At the DFT-PBEsol level, AlGa2In3N6 (space group P3m1) (-3% [11-20] uniaxial strain) shows an E_strained − E_unstrained of 7.801 meV/atom and a stress along the uniaxial loading direction (positive for tension) of -6.220 GPa.
At the PBE+D3(BJ) level, TaWSSe3 (space group P3m1) shows a second-order elastic constant C33 of 68.64 GPa and a second-order elastic constant C44 of 15.30 GPa.